We ran r2SCAN+rVV10 on Ti(OMe)4 adsorbed on Ir(111), with a quarter layer of O in fcc hollows (2×2) (non-dissociative adsorption, θ = 0.98 nm⁻²) (remark: a bond of the surface opens) and found that its shortest adsorbate–surface O–Ir distance is 2.10 Å, its shortest adsorbate–surface Ti–O distance is 1.76 Å, its largest change in Ti–O bond distance upon adsorption is 0.275 Å, its largest change in C–O bond distance upon adsorption is 0.023 Å and its largest change in C–H bond distance upon adsorption is 0.010 Å.

We ran transition-state theory on HSE06-D3(BJ)//r2SCAN+rVV10 on the reaction [C4H9O3P]H* + HfCl4 → [C4H9O3P]HfCl3* + HCl at a full inhibitor layer of butylphosphonic acid (bound by BuPO3H2 + OH* → PC4H10O3* + H2O; 3.4 per nm²), less one molecule per cell, on a-SiO2 with an OH site density of 4.1 sites/nm² (1.45 nm² slab cell, gas phase at 10 Pa) (remark: not checked against measurements; from a constrained structure, not a true saddle; one patch of a glass that a learned potential made; the constraint may raise the top; the products lie above the transition state; the slab has a lower form; with estimated vibrations) and found that its Ea(from adsorbed state, 250 °C) in the Arrhenius rate law is 0.54 eV, its log10 of the first-order rate constant for reaction of the adsorbed species, in s⁻¹, at 250 °C is 7.9 and its decadic logarithm of the reaction probability per incident molecule at 250 °C is 0.0.

When the gas-phase dissociative electron attachment e⁻ + W(O)H2 → W(O)H⁻ + H is calculated with ωB97M-V//ωB97X-D3(BJ) (remark: not checked against measurements), the minimum energy thermochemically required for the reaction at 0 K is 1.87 eV.

We ran HSE06 on P replacing O in monoclinic HfO2 (3-fold Hf-coordinated O site, mean distance 2.08 Å, total magnetic moment 1 μB for q = +2 and 0 μB for q = +1, metastable configuration for q = +1) (remark: it has rearranged away from the named sites; one charge is never the lowest (negative U); the host also self-traps holes; such energies were too low in their lab check) and found that its Eem for hole capture at q = +1 (vertical, if radiative) is 1.68 eV and its vertical hole photoionization energy of the defect in charge state +2 is 3.63 eV.

We ran harmonic transition-state theory on r2SCAN+rVV10//rev-vdW-DF2 on dissociation of adsorbed cyclo[CCCCHCH(O)CH] into cyclo[CCCCCH(O)CH]* and H* on Mo(110) (remark: the same calculation in rev-vdW-DF2 missed its lab check on barriers) and found that its decadic logarithm of the forward rate coefficient in s⁻¹ at 200 °C is 6.2, its decadic logarithm of the forward rate coefficient in s⁻¹ at 300 °C is 7.4, its decadic logarithm of the forward rate coefficient in s⁻¹ at 400 °C is 8.2 and its common logarithm of the rate constant of the back reaction in s⁻¹ per site, at 300 °C and unit coverages is 4.0.

We ran HSE06 ΔSCF on r2SCAN+rVV10 geometries on a C atom (bonded to 3 H and N; one of 8 alike) of intact adsorbed Hf(NMe2)4 on InGaZnO4 (amorphous, 6.9 surface OH per nm²) (adsorption density 0.86 nm⁻²) (remark: not checked against measurements; one small patch, and a learned potential made the glass; the surface is metastable, as it has a lower form) and found that its C 1s XPS chemical shift vs. C bonded to 3 H and one N in gaseous tetrakis(dimethylamido)hafnium is -0.41 eV.

We ran transition-state theory on rev-vdW-DF2//r2SCAN+rVV10 on the reaction N-H* + SiH3(NMe2) → N-SiH3* + HNMe2 (first ligand exchange) on β-Si3N4(0001) functionalized with 6.0 NH2 and 6.0 NH per square nanometer (slab area 1.50 nm² per cell) (remark: r2SCAN+rVV10 missed its lab check on barriers) and found that its log10(kf/s⁻¹) at 300 °C starting from the adsorbed pre-reaction complex is 3.0 and its log10(kf/s⁻¹) at 400 °C starting from the adsorbed pre-reaction complex is 4.3.

We ran PBE0-D3(BJ)//ωB97X-D3(BJ) on the gas-phase dissociative ionization e⁻ + BiPh → Bi + Ph⁺ + 2 e⁻ (remark: not checked against measurements) and found that its minimum energy thermochemically required for the reaction at 0 K is 10.54 eV.

When gaseous InMe(dmae)⁻ (singlet, anion of: (2-dimethylaminoethoxo)(methyl)indium) is calculated with ωB97X-D3(BJ), the vibrational zero-point energy is 4.824 eV.

When a shorted capacitor of wurtzite Al0.67Sc0.33N (0001) between Pt(111) electrodes (6 cation planes thick, ordered alloy with zigzag chains of the rarer cation, fcc Pt strained to fit the film, abrupt single-domain model, at the interface that the polarization points away from) is calculated with r2SCAN+rVV10 (remark: not checked against measurements), the areal density of N(film)–Pt(electrode) contacts is 10.9 per nm², the smallest interatomic separation between film-side N and electrode-side Pt is 2.09 Å, the average contact length d_avg from nitrogen in the film to platinum in the electrode is 2.12 Å, the areal density of Sc(film)–Pt(electrode) contacts is 14.5 per nm², the smallest interatomic separation between film-side Sc and electrode-side Pt is 2.67 Å and the average contact length d_avg from scandium in the film to platinum in the electrode is 3.32 Å.

When (benzene)(1,3-cyclohexadiene)ruthenium adsorbed on a full inhibitor layer of acetic acid (bound by AcOH → C2H3O2* + ½ H2; 7.6 per nm²), less one molecule per cell, on pristine Ru(0001) (1.57 nm² slab cell, gas phase at 10 Pa) is calculated with transition-state theory on rev-vdW-DF2//r2SCAN+rVV10 (remark: not checked against measurements; with estimated vibrations), the log10 of the equilibrium fractional coverage by the intact molecule at 250 °C, ignoring reactions is -10.5.

We ran r2SCAN-D4//ωB97X-D3(BJ) on the homogeneous gas reaction in which Pt(CH3)2 oxidatively adds CH4 to afford PtH(CH3)3 (remark: the same calculation in ωB97M-V missed its lab check on transition metals' reaction enthalpies; a species has a lower, rearranged form) and found that its ΔrH(298 K) is 77.8 kJ/mol.

When H3PO4 attack on a Si(OH)2F-OSiH3 cluster representing SiO2 with Si–O bond rupture in aqueous medium (1 M etchant, 3 more waters treated explicitly, associative channel) is calculated with ωB97M-V/C-PCM//B3LYP-D4 (remark: this method missed its lab check; the change with temperature is unreliable), the log10 k (Eyring, per bond, k in s⁻¹, 80 °C, 1 M etchant) is 0.2 and the log10 k (Eyring, per bond, k in s⁻¹, 160 °C, 1 M etchant) is 0.5.

We ran r2SCAN+rVV10 on monoclinic HfO2, space group P21/c, doped with lanthanum (6.25% of cation sites) and containing 1.56% compensating oxygen vacancies (in-plane cell vectors of the polar phase's (001) plane scaled by +1% biaxial strain, own orientation of lowest energy, one special quasi-random Hf30La2O63 cell) and found that its average QTAIM atomic charge of La is 2.14 e, its average QTAIM atomic charge of Hf is 2.72 e and its average QTAIM atomic charge of O is -1.36 e.

When an ordered monolayer of the amine C4H11N (R-NH2 → RNH2*, R = butyl) on clean copper (100) surface (3.94 molecules/nm², 1 per cell) is calculated with optB88-vdW on rev-vdW-DF2 geometries (remark: not checked against measurements; noisy by about 0.05 eV), the work function of the surface without the monolayer is 4.82 eV.

We ran LC-ωPBE-D3(BJ)/SMD//B3LYP-D4 on the oxidation of the Si-Si bond in the silicon cluster model Si(SiH3)F2-SiH3 by H2SO5 in aqueous solution (extra explicit H2O: 3, etchant: 1 M and preassociated, oxidation: multistep) (remark: this method missed its lab check; the change with temperature is unreliable) and found that its decadic logarithm of the Eyring–Polanyi rate per bond in s⁻¹ at 80 °C with the pre-formed etchant complex at 1 mol dm⁻³ is -2.0 and its decadic logarithm of the Eyring–Polanyi rate per bond in s⁻¹ at 130 °C with the pre-formed etchant complex at 1 mol dm⁻³ is -1.4.

We ran rev-vdW-DF2 on cyclo[CH2CH2CH2CH2CH] adsorbed on Al-terminated γ-TiAl(110) (remark: this method missed its lab check) and found that its formation energy ΔEf with respect to gaseous CH4 and H2 is 3.84 eV.

We ran r2SCAN on an Cu atom dissolved interstitially in amorphous SiO2 (ensemble mean over amorphous models, lowest-energy site in each) (remark: not checked against measurements; a learned potential made the glass) and found that its (2+/+) level relative to the valence band maximum is 0.27 eV and its (+/−) level relative to the valence band maximum is 4.30 eV.

We ran r2SCAN on an O atom (bonded to 3 In and 1 Zn; 2.82 Å from the defect) at an O vacancy holding two H (charge +2; as one H on metal and a hydroxyl; the missing O was bonded to 3 In; nearest metals In at 2.1 Å, In at 2.1 Å, In at 2.3 Å, In at 3.4 Å and In at 3.6 Å) in non-crystalline In-Zn oxide of metal composition In:Zn = 5:1 (remark: such values missed their lab check; a learned potential made the glass; includes a lasting rearrangement of the glass) and found that its oxygen-17 quadrupolar coupling C_Q is 3.07 MHz and its asymmetry parameter of the nuclear quadrupole interaction is 0.58.

When an In atom (bonded to 5 O; 3.95 Å from the defect) at an O vacancy holding one H (charge +1; as H on metal; the missing O was bonded to 1 In, 2 Ga and 1 Zn; nearest metals Ga at 1.8 Å, In at 2.0 Å, Ga at 2.5 Å, Zn at 2.6 Å and Ga at 3.7 Å) in amorphous indium gallium zinc oxide with an atomic ratio of In:Ga:Zn = 1:2:1 is calculated with r2SCAN (remark: not checked against measurements; a learned potential made the glass; without the cell's charged background, about 0.2 eV higher per unit of positive charge; with the core hole its sign may differ), the initial-state In 1s core-level shift (CLS) from the mean In binding energy in the defect-free film is 0.08 eV and the In 1s binding energy shift without final-state effects, relative to the same atom in the absence of the defect is 0.14 eV.

We ran r2SCAN+rVV10//rev-vdW-DF2 on SiN(CH3)2 adsorbed on the Si-terminated TaSi2(10-12) surface (remark: the same calculation in rev-vdW-DF2 missed its lab check) and found that its formation energy with CH4(g), NH3(g), SiH4(g) and H2(g) as reference species is 0.67 eV.

We ran r2SCAN + T-matrix and Boltzmann transport on Re replacing Al in alpha-Al2O3 (q = +1, S = 3/2, without phonon–carrier scattering, n_def = 1×10²⁰ cm⁻³) (remark: this method missed its lab check on dopants that give free carriers; leaves out scattering by the defect's spin or reorientation) and found that its average mass-only phonon-defect scattering rate at 2 THz is 4.3 ns⁻¹, its average mass-only phonon-defect scattering rate at 3 THz is 71 ns⁻¹, its average mass-only phonon-defect scattering rate at 4 THz is 570 ns⁻¹, its average mass-only phonon-defect scattering rate at 6 THz is 86 ns⁻¹, its average mass-only phonon-defect scattering rate at 8 THz is 70 ns⁻¹ and its average mass-only phonon-defect scattering rate at 12 THz is 43 ns⁻¹.

When the initial uptake of (1,3-cyclohexadiene)(p-cymene)ruthenium with no inhibitor on uncovered Ru(0001) compared with a SiOCH surrogate, methylated amorphous SiO2 carrying 2.8 Si-bound CH3 and 1.4 OH per nm² (P_prec = 10 Pa) is calculated with transition-state theory on r2SCAN+rVV10 (no better than guessing on published processes) (remark: this method missed its lab check on sticking probabilities; first steps on ideal surfaces, not a film's selectivity; one patch of a glass that a learned potential made; the limits are for a further step that takes 1 s or no time; the slab may have a lower form; this approach missed its lab check on selectivity; uptake on Ru(0001) may be too high; uptake on SiOCH may be too low), the lower bound on the base-10 logarithm of the uptake rate on Ru(0001) relative to SiOCH at 150 °C is 8.4, the lower bound on the base-10 logarithm of the uptake rate on Ru(0001) relative to SiOCH at 250 °C is 8.2, the lower bound on the base-10 logarithm of the uptake rate on Ru(0001) relative to SiOCH at 350 °C is 8.0, the orders of magnitude by which uptake on Ru(0001) is faster than on SiOCH at 150 °C, upper limit is 13.7, the orders of magnitude by which uptake on Ru(0001) is faster than on SiOCH at 250 °C, upper limit is 15.0 and the orders of magnitude by which uptake on Ru(0001) is faster than on SiOCH at 350 °C, upper limit is 15.8.

We ran ωB97M-V/SMD//B3LYP-D4 with no outer waters on [B(HO2)2(OH)2]− in water (tetrahedral, singlet, ligand bound by 2 O, protonated at O ×2; ligand, in any protonation state: peroxide) and found that its HOMO eigenvalue is -9.621 eV, its ε_LUMO (orbital may be diffuse) is 0.865 eV, its continuum-model energy of solvation is -297.5 kJ/mol and its μ about the COM is 4.20 D.

When Si3Ge (P-4m2) with a substitutional Al concentration of 7.5×10²⁰/cm³ (6.25% of Ge lattice sites) (ordered alloy supercell, periodic charge-neutral doping, pristine r2SCAN lattice constants, SOC not included) is calculated with TASK on r2SCAN geometries (remark: the same calculation in HSE06 missed its lab check), the calculated change in the gap between the host-like VBM and CBM on doping is -0.026 eV.

When a rutile TiO2 supercell (8 formula units) with 1 Sn substituting for Ti ((101) film coherently strained to SnO2, space group P1, axes of the ideal rutile cell) is calculated with PBEsol (remark: the same calculation in r2SCAN+rVV10 missed its lab check; for one orientation of the dopants; the cell is polar, so this may be a frozen ferroelectric's response; r2SCAN+rVV10 missed a lab check of how strain shifts anatase's soft mode; undoped rutile TiO2 comes out much too soft), the soft-mode frequency (E ∥ a) is 79 1/cm, the b-axis soft-mode frequency is 79 1/cm, the c-axis soft-mode frequency is 102 1/cm, the relative contribution of the soft mode to the lattice dielectric constant along a is 0.23, the proportion of the ionic dielectric response along b arising from the soft phonon is 0.12 and the proportion of the ionic dielectric response along c arising from the soft phonon is 0.42.

We ran a collision-limit estimate on r2SCAN-D4//PBE0-D3(BJ) with Lindemann falloff on the gas-phase reaction Ru(C6H6)(tmm) → Ru(C6H6) + tmm (tmm: trimethylenemethane) (remark: not checked against measurements; a species has a lower, rearranged form) and found that its log10 of the upper-bound rate coefficient in s⁻¹ (300 °C, 100 Pa N2 buffer gas) is -21.6.

When R3m InGaZnO4 with 25% of the Ga atoms replaced by Lu (3.1×10²¹ cm⁻³) (crystal with separate Ga and Zn layers, neutral dopants in a periodic supercell, undoped r2SCAN lattice parameters, without SOC) is calculated with TASK on r2SCAN geometries (remark: not checked against measurements), the CB velocity ratio (doped/undoped, corrected for zone folding, at the EF expected for 1 e⁻ per dopant) is 1.04, the spectral weight of the unfolded conduction band at the level corresponding to one electron per dopant is 91 %, the Lu-projected weight of the conduction band at the EF expected for one electron per dopant is 1.7 % and the projection of the pristine host conduction band onto the atom the dopant replaces, at the Fermi energy assuming one electron per dopant is 4.8 %.

When dichlorodimethylsilane adsorbed on TiN (100), bare (simulation cell cross-section 1.16 nm²) is calculated with r2SCAN+rVV10, the Δμ per cell on adsorption (positive for positive end outward) is -0.37 e Å, the Δφ on adsorption is 0.54 eV, the ZPE correction to E_ads is 0.02 eV and the adsorption entropy from harmonic vibrational frequencies at 250 °C and 1 bar is -187 J/(mol K).

When a C atom (in C8H13Pt; bonded to H and 2 C) of reacted Pt(MeCp)Me3 (split into C8H13Pt (on W) and CH3 (on W)) on bare W(110) surface (adsorption density 0.88 nm⁻²) is calculated with RPBE ΔSCF on r2SCAN+rVV10 geometries (remark: not checked against measurements; other products may be lower), the core-level C 1s binding-energy shift (relative to C bonded to H, 2 C and Pt in gaseous Pt(MeCp)Me3, 1.41, 1.43 and 2.33 Å from its heavy neighbours, after adding the adsorbate-free surface's work function) is -1.84 eV.

We ran ωB97M-V//ωB97X-D3(BJ) on the gas-phase dissociative ionization e⁻ + YCp3 → YCp2 + Cp⁺ + 2 e⁻ (remark: not checked against measurements) and found that its minimum energy thermochemically required for the reaction at 0 K is 12.49 eV.

When an O vacancy near the interface of amorphous HfO2 on amorphous Al2O3 (1.7 Å into the amorphous HfO2 from interface 2, at a site bonded to 1 Al + 2 Hf, Fermi level at the VBM of amorphous HfO2, against O2 molecules) is calculated with r2SCAN (remark: one site in one model; includes a wider rearrangement of the stack; not converged with the cell's size; a lower structure may be missing; not checked against measurements), the E_form(q = +2) is -0.61 eV.